When La2Pb2SO3Cl2 in Pm is calculated with LDA (remark: doubtful: it includes the strain energy of another functional's geometry), the enthalpy of mixing ΔH_mix from the P21/m end members LaPbO2Cl and LaPbS2Cl is 80.85 meV/atom.